Formula; Case; Theory; Remark; Log10 of the uptake rate on TiN(100) over that on Si3N4 (150 °C)
TiN(100) (bare) vs. a-Si3N4 (NH2: 4.3 nm⁻², NH: 4.3 nm⁻²); initial uptake of SiH3(NSi2H6) with no inhibitor, precursor gas at 10 Pa; transition-state theory on optB88-vdW//r2SCAN+rVV10 (no better than guessing on published processes); "r2SCAN+rVV10 missed its lab check on sticking probabilities; first steps on ideal surfaces, not a film's selectivity; one patch of a glass that a learned potential made; the slab has a lower form; this approach missed its lab check on selectivity; uptake on Si3N4 may be too low; uptake on TiN(100) may be too high"; 8.1